Calculated properties

r²SCAN+rVV10 predicts that GeS2 (space group P4_2/nmc) has a calculated Kane energy at the minimum direct band gap of 1.47 eV.
GGA-PBEsol gives PtMgGe (space group F-43m) (wavelength: 633, thickness: 10) a CIELAB chroma C*ab of 45, a solar absorption efficiency of a flat surface of 27 %, a visible light transmittance of a 10 nm thick film of 60 % and a photon-energy span of the hyperbolic band of 0.00 eV.
a learned potential, on a structure that the potential relaxed and DFT didn't predicts that ZnPdZr2Hf2 (space group F222) has a volume after relaxation with a machine-learning interatomic potential instead of DFT of 19.58 Å3/atom, a formation energy from a machine-learning potential on its own relaxed structure without DFT relaxation of -0.309 eV atom⁻¹ and a ML-potential decomposition energy (negative if stable, structure relaxed by the potential and not by DFT) of 62 meV per atom.
r²SCAN+rVV10 predicts that In2ZnSe4 (space group I-4) has a lowest zone-center optical phonon frequency of 67 cm⁻¹ and a maximum phonon frequency ω_max of 239 cm⁻¹.